Computed values

| Compound | Symmetry | Theory | ΔE_mix vs. R3m B4PAsSb2 and R3m B4PAsBi2 [meV atom⁻¹] |
|---|---|---|---|
| B4PAsBiSb | Pm | PBEsol | 2.370 |